DFT results

Formula, Symmetry, Theory, Result
Sr5Pt2Ag, "I4/mcm, tetragonal", r²SCAN, number of electrons in occupied 5d states per Pt atom 9.5; occupied Pt 5d band center relative to the Fermi level -2.89 eV; number of electrons in occupied 4d states per Ag atom 9.9; occupied Ag 4d band center relative to the Fermi level -4.74 eV
YPdSn, "Pnma, orthorhombic", r²SCAN, C44 45.5 GPa; C55 43.3 GPa; C66 38.7 GPa
NaLiSr2Br6, R3, r2SCAN+rVV10, enthalpy of formation -2.12 eV atom⁻¹
Tl2Ni(CN)4, "P21/c, monoclinic", r²SCAN, average atomic basin volume of thallium from Bader analysis 30.1 Å^3; average atomic basin volume of nickel from Bader analysis 10.8 Å^3; average atomic basin volume of carbon from Bader analysis 11.2 Å^3; average atomic basin volume of nitrogen from Bader analysis 20.8 Å^3